DFT results

compound, symmetry, case, observed, functional, remark, result
Cs2SnCl6 (cesium chlorostannate), P-3m1, "(10-10) surface, film thickness 18.7 Å", "bulk Cs2SnCl6 (vacancy-ordered double perovskite, Fm-3m): band gap 3.9 eV", r²SCAN, -, computed band gap 3.23 eV
Na2MnSiSe4, P-4, "neutral Mn antisite on the Na site (Mn(Na)) (site 3 of 3), calculated in a cell of 32 atoms", -, GGA-PBEsol, "doubtful: the moment doesn't fit the electron count, so bands are partly filled on this k-mesh", computed largest energy gap near the Fermi level 1.015 eV; computed HOMO-LUMO energy gap ΔE_HL 0.000 eV